Computed values

| formula | symmetry | system | theory | result |
|---|---|---|---|---|
| GaAlV2O8 | Cm | - | GGA-PBE | ion-clamped dielectric constant 5.20; wavenumber of the lowest optical phonon at the Γ point 116 cm-1; wavenumber of the highest vibrational mode at the Brillouin zone center with TO–LO splitting 1030 cm-1; static birefringence 3.64; frequency of the softest polar mode 116 cm-1 |
| YPaS2 | R-3m | - | r²SCAN | maximum on-site magnetic moment 0.48 μ_B; spontaneous magnetization 0.08 T; absolute value of the spin polarization at EF 8 %; energy of the lowest non-ferromagnetic order relative to the ferromagnetic state 6 meV per magnetic atom |
| Nb3SbS6 | P6_3/mcm | - | r²SCAN | magnetic moment per atom 0.00 μB per atom |
| W2O3SBr4 | Cm | - | HSE | calculated minimum direct energy gap 1.56 eV |
| Sr2MgO2Cl2 | I4/mmm | - | r²SCAN+rVV10 | electron–hole mass asymmetry (larger mean mass divided by smaller) 3.53 |
| spinel Y2CdS4 | Fd-3m | temperature: 300, mass of: Cd, mass: 24.3 | Boltzmann equation in r²SCAN, with Cd's mass set to 24.3 | directionally averaged κL at 300 K from the r2SCAN phonon BTE with one element's mass altered 7.09 W m⁻¹ K⁻¹; largest eigenvalue of κ_lat (r2SCAN, phonon BTE, T = 300 K, one element's mass altered) 7.09 W m⁻¹ K⁻¹; smallest principal component of the lattice thermal conductivity tensor at 300 K from the Boltzmann transport equation with r²SCAN and a modified mass for one element 7.09 W m⁻¹ K⁻¹; ratio of maximum to minimum directional lattice thermal conductivity at 300 K from the Boltzmann transport equation with r2SCAN and an altered atomic mass for one element 1.00; isotopically pure average lattice thermal conductivity at 300 K (r2SCAN, BTE, one element's mass changed) 7.11 W m⁻¹ K⁻¹; mean relative phonon linewidth at 300 K (BTE, r2SCAN, one element's mass changed) 1.4 % |
| RaBa2Cl6 | P-62m | - | HSE | calculated minimum direct energy gap 5.88 eV |
| Zr2O | P-3m1 | - | r²SCAN | cell volume per atom 16.1 Å3/atom |
| ReSn2P2 | P-6m2 | wavelength: 633, thickness: 10 | GGA-PBEsol | minimum plasma frequency over polarization directions 2.95 eV; R(633 nm) 62 %; localized surface plasmon resonance quality factor −ε1/ε2 at 633 nm 0.14; perceptual lightness L* 82; a* 2; b* color value (+ yellow, − blue) 2 |
| Te2O3F2 | P-1 | - | r²SCAN+D4 | wavenumber of the lowest optical phonon at the Γ point 77 cm-1; wavenumber of the highest vibrational mode at the Brillouin zone center with TO–LO splitting 798 cm-1; lowest principal static relative permittivity 7.58 |
| LiTlI | P4/nmm | wavelength: 633, thickness: 10 | r²SCAN | b* color value (+ yellow, − blue) 1; chroma √(a*² + b*²) 18; solar absorptivity of a planar surface 51 %; visible light transmission (VLT) at 10 nm film thickness 52 %; energy width of the hyperbolic regime 0.45 eV; difference in %R between polarizations (λ = 633 nm) 26 points |
| LuIrH3 | Pm-3m | - | GGA-PBE | formation energy from the elements -0.39 eV per atom |